DFT results

At the HSE06 hybrid DFT level, Na4Cu2PSb [Amm2] shows a calculated band gap Eg of 1.22 eV.
According to AM05, FeAg2ZnO4 [P2/m] (spins 120° spiral) has a calculated band gap Eg of 0.00 eV.